First-principles data

CdSb2O4 [No. 135], temperature: 900, carriers: holes, doping: 19 by r²SCAN → AMSET peak σS² along the most favorable axis divided by σS² along the least favorable axis at equal p-type doping and 900 K 1.8, maximum p-type thermoelectric figure of merit at 900 K (assumed κ_L) 0.17, hole deformation potential Ξ_h 0.8 eV, electronic contribution to the dielectric constant as entered in AMSET 4.1, ε_static as supplied to AMSET 9.8, effective POP energy 34 meV
LiAl2AsSe2 [No. 119], bands: hse06, direction: fastest, kelvin: 300, field: 100, length: 50 by ensemble Monte Carlo (on r²SCAN's valleys corrected by HSE06) → maximum electron drift velocity 1.58 10⁷ cm/s, E-field to attain 90% of max. electron velocity 68 kV/cm, electron velocity roll-off from the peak field E_p to 2E_p 19 %, drift velocity of electrons in an electric field of 100 kV/cm 1.57 10⁷ cm/s, average electron energy at 100 kV/cm 0.191 eV, electron v_avg from x = 0 to 50 nm under an applied field of 100 kV/cm 1.60 10⁷ cm/s
SiB8O8F12 [P1] by r²SCAN → mass per unit volume 2.03 g/cm^3, energy relative to competing phases 8 meV atom⁻¹, E_coh per atom 5.88 eV per atom
VReS4 [No. 62] by r²SCAN+rVV10 → shear modulus G 32 GPa, E 79 GPa